Simulation summary

Crystal, Symmetry, System, Method, E_vac − E_CBM [eV]
Na2ScO6I, R-3, "(11-20) surface, thickness t = 5.5 Å", r2SCAN+D3(BJ), 3.88
ordered In0.25Ga0.75Se0.75S0.25, -, "neutral Ga_In center in a sheet, 32 atoms/cell", r2SCAN, 3.92
Cu2CdGeS4 (copper cadmium germanium sulfide), I-42m, "(100) surface, thickness t = 13.6 Å", HSE12s, 5.07
GeSi5, P21/m, "(010) surface, 3.9 Å film, hydrogen-capped", LDA, 3.13
ordered Ga0.8Al0.2P, R3m, "(11-20) surface, thickness t = 7.7 Å", HSEsol, 4.02
RbNaMgO2, C2/c, "(001) surface, thickness t = 6.9 Å", HSE06, 1.56
Fr2PoCl4Br2, I4/mmm, "(100) surface, 7.7 Å film", HSE06, 3.26
Ca3N2, C2/m, "(100) surface, 19.4 Å film", PBEsol, 1.99